Computed values

| Compound | Space group | Theory | Theoretical energy gap [eV] |
|---|---|---|---|
| Ca2AlSbO6 | P21/c | DD-r2SCANH with spin-orbit coupling | 6.7 |